DFT results

compound  symmetry  theory  remark  excess enthalpy over a mechanical mixture of P3m1 Ga3SbAs2 and P3m1 Al3SbAs2 [meV per atom]
Al3Ga3Sb2As4  No. 156  PET-OMAD-S (machine-learned potential)  doubtful: the cell and its end members may not have kept one structure  2.606